DFT results

formula & symmetry & system & method & remark & calculated smallest direct gap [eV] & experiment \\
\hline
Hf2S3Se & Pm, #6 & two-dimensional crystal, 3L & HSE06+D3 & - & 1.672 & - \\
MgHgSe2 & I-42d, #122 & - & LAK & - & 1.455 & - \\
AgCuAl2Te4(100) & I-42m, #121 & 15.2 Å thick & HSE06 hybrid DFT & - & 1.334 & - \\
PbTe2 & Pnnm, #58 & - & HSE06 hybrid DFT & - & 0.839 & - \\
Sr2HfPbO6(010) & P2_1/c, #14 & 11.8 Å thick & TASK & - & 2.756 & - \\
K2YO6I(110) & Fm-3m, #225 & 5.8 Å thick & HSE12 & - & 4.237 & - \\
Mo3S2SeTe3 & Cm, #8 & - & rVV10 & - & 1.041 & - \\
Ag2HgSiSe3Te(010) & Cm, #8 & 4.2 Å thick & HISS+SOC & - & 2.828 & - \\
La2Se3(001) & P2_1/m, #11 & 8.4 Å thick & HISS & - & 2.034 & bulk La2Se3 (I-43d): band gap = 2.3 eV \\
Ba2Y2Ge2O(100) & I4/mmm, #139 & 4.6 Å thick & r²SCAN+D3(BJ) & doubtful: the gap is so narrow that the bands may be crossed or inverted & 0.031 & - \\
GeO2 & Pnma & (100) surface, 9.7 Å film & HSE06 hybrid DFT & - & 4.682 & bulk GeO2 (rutile, P42/mnm): band gap = 4.68 eV \\
BiIn2Sb3Te9 & Cm, #8 & - & r²SCAN+D3(BJ) & doubtful: the gap is so narrow that the bands may be crossed or inverted & 0.278 & - \\
Ga2Al3As4Sb(010) & Imm2, #44 & 4.1 Å thick & HISS & - & 2.138 & - \\
Na2HfI6 & R-3, #148 & two-dimensional crystal, 1-layer & evGW0@r²SCAN & - & 5.660 & - \\
Ba2InO3Cl(100) & P4/nmm, #129 & 6.3 Å thick & HSE06 hybrid DFT & - & 3.034 & - \\
Na2MgSnSe4(100) & I-4, #82 & 6.9 Å thick & HSE06 hybrid DFT & - & 2.784 & - \\